## diffusion of the Al vacancy along the Σ5 (310)[001] symmetric tilt grain boundary in CsCl-type RuAl
RPBE results
remark: not checked against measurements; not relaxed in its magnetic state
point-defect segregation energy from bulk RuAl (negative if exothermic): -1.11 eV